The (1 0 0) surface plane of tetragonal SrIr2In2 in I4/mmm (t_film = 6.7 Å) was studied in DFT-LDA, where its work function Φ equals 4.11 eV. The (1 0 0) surface plane of orthorhombic NbWMo2 in Immm (t_film = 7.9 Å) was studied in DFT (PBEsol), where its work function Φ equals 4.04 eV. The (10-10) surface of PdNi3 in R-3m (3.7 Å film) was studied in SOGGA, where its work function Φ equals 4.90 eV. The (1 1 0) surface plane of tetragonal HfTiMoCu in P4mm (t_film = 9.1 Å) was studied in HSE06 hybrid DFT, where its work function Φ equals 4.40 eV.